Calculated properties

formula; space group; case; theory; remark; result
V2Pt2Se7Te; P3m1; no spin; HSE06+D3(BJ); doubtful: it includes the strain energy of another functional's geometry; relative energy vs. FM start 714.0 meV per V atom
Au2AlBSe4; I-4; -; PBE0; -; calculated E_gap 1.97 eV